First-principles data

compound, space group, case, functional, remark, defect formation energy [eV]
ZrSn2Se6, -, "neutral Se-on-Sn antisite in a sheet, 36-atom cell, from the pure elements", GGA-PBEsol, -, 1.18
Ti₄Ir₂Co, R3̄m, "neutral antisite cobalt on the iridium sublattice (Co_Ir), 28-atom cell, from the pure elements", HSE, doubtful: it includes the strain energy of another functional's geometry, 1.88
Ca₅Bi₃, P6₃/mcm, "neutral antisite calcium on the bismuth sublattice (Ca_Bi), 32-atom cell, Ca-rich", GGA-PBEsol, -, 1.18
CuZn₂GaSe₄, R3m, "neutral selenium vacancy defect (Vac_Se) (next to 1 Ga and 3 Zn), 32-atom cell, from the pure elements", DFT-LDA, doubtful: it includes the strain energy of another functional's geometry, 2.69
InAl₂As₃, P1, "neutral antisite aluminum on the indium sublattice (Al_In) (site 2 of 2), 24-atom cell, from the pure elements", HSE, doubtful: it includes the strain energy of another functional's geometry, -0.61
K₂Li₂SSe, P4mm, "neutral potassium vacancy defect (Vac_K) (14-fold site), 24-atom cell, from the pure elements", r²SCAN, -, 3.01
Sc₃Rh₂PdGa₃, P31m, "neutral antisite scandium on the gallium sublattice (Sc_Ga), 27-atom cell, from the pure elements", GGA-PBEsol, -, 0.42
WMoRu₄Ir₂, Amm2, "neutral antisite ruthenium on the iridium sublattice (Ru_Ir), 32-atom cell, from the pure elements", PET-OMat-S (machine-learned potential), -, 0.56